* Ag1 Ga1 S5 Zn3 (#20): r2SCAN elastic shear modulus 29 GPa, Young's modulus 77 GPa
* Cd1 Hg2 Se1 Te2 (#36): r2SCAN elastic shear modulus 14 GPa, Young's modulus 37 GPa
* B7 Fe2 (#55): r2SCAN elastic shear modulus 215 GPa, Young's modulus 508 GPa
* Ge1 Nb1 Zr1 (#139): r2SCAN elastic shear modulus 68 GPa, Young's modulus 177 GPa
* Ba1 Bi1 Pb3 (#160): r2SCAN elastic shear modulus 10 GPa, Young's modulus 26 GPa
* Ga2 O9 V4 (#165): r2SCAN elastic shear modulus 95 GPa, Young's modulus 250 GPa
* Ca2 Cu1 Ge2 (#12): r2SCAN elastic shear modulus 44 GPa, Young's modulus 107 GPa
* Cu3 Ga1 Se4 (#121): r2SCAN elastic shear modulus 20 GPa, Young's modulus 55 GPa
* In1 Lu2 (#194): r2SCAN elastic shear modulus 36 GPa, Young's modulus 91 GPa
* Co3 Mg4 O32 P8 Sr4 Zn1 (#1): r²SCAN+U elastic shear modulus 41 GPa, Young's modulus 106 GPa
* Au1 In3 La2 (#25): r²SCAN+rVV10 elastic shear modulus 37 GPa, Young's modulus 94 GPa
* Bi2 Ge1 S4 (#166): r²SCAN+rVV10 elastic shear modulus 25 GPa, Young's modulus 62 GPa
* Na3GdI3Cl3 (R3): r²SCAN+rVV10 elastic shear modulus 9 GPa, Young's modulus 23 GPa
* ScPtCu2 (Pmmn): r2SCAN elastic shear modulus 44 GPa, Young's modulus 119 GPa
* Zn1 Zr2 (#139): r²SCAN+rVV10 elastic shear modulus 44 GPa, Young's modulus 116 GPa
* diopside (CaMgSi2O6) (C2/c): r²SCAN+U elastic shear modulus 74 GPa, Young's modulus 182 GPa; vs expt.: shear modulus 67.09 GPa (diopside, single crystal, 298 K, Hill average from single-crystal elastic constants, Brillouin scattering), Young's modulus 160.3 GPa (diopside, isotropic mean value for mineral)